DFT results

## silver fluorosulfate [P21]
r2SCAN results
elastic constant (C11): 66.0 GPa
elastic constant (C12): 40.7 GPa
elastic constant (C13): 22.3 GPa
elastic constant (C22): 62.0 GPa
elastic constant (C23): 23.2 GPa
elastic constant (C33): 27.8 GPa

## molybdenum trioxide [R3c]
r2SCAN results
elastic constant (C11): 69.3 GPa
elastic constant (C12): -11.6 GPa
elastic constant (C13): 21.6 GPa
elastic constant (C33): 153 GPa
elastic constant (C44): 15.0 GPa
elastic constant (C14): 11.3 GPa

## Y4N3F [Cmmm]
r2SCAN results
elastic constant (C44): 89.1 GPa
elastic constant (C55): 109 GPa
elastic constant (C66): 82.4 GPa

## silver magnesium oxide AgMg5O6 [C2/m]
r2SCAN results
elastic constant (C44): 89.5 GPa
elastic constant (C55): 95.6 GPa
elastic constant (C66): 102 GPa
elastic constant (C15): 31.1 GPa
elastic constant (C25): -7.0 GPa
elastic constant (C35): 20.1 GPa

## vanadium gallium carbide V2GaC [R3m]
r2SCAN results
elastic constant (C11): 360 GPa
elastic constant (C12): 82.2 GPa
elastic constant (C13): 118 GPa
elastic constant (C33): 346 GPa
elastic constant (C44): 143 GPa
elastic constant (C14): -19.3 GPa

## TlHPO3 [P21/c]
r2SCAN results
elastic constant (C11): 33.0 GPa
elastic constant (C12): 14.8 GPa
elastic constant (C13): 13.4 GPa
elastic constant (C22): 38.9 GPa
elastic constant (C23): 19.5 GPa
elastic constant (C33): 22.6 GPa

## Sr3Cu4Si4 [Immm]
r2SCAN results
elastic constant (C11): 143 GPa
elastic constant (C12): 43.8 GPa
elastic constant (C13): 46.0 GPa
elastic constant (C22): 106 GPa
elastic constant (C23): 50.2 GPa
elastic constant (C33): 141 GPa

## alluaudite-type NaCdIn2(PO4)3
r2SCAN results
elastic constant (C44): 40.4 GPa
elastic constant (C55): 53.1 GPa
elastic constant (C66): 27.2 GPa
elastic constant (C15): 1.6 GPa
elastic constant (C25): -3.7 GPa
elastic constant (C35): -19.3 GPa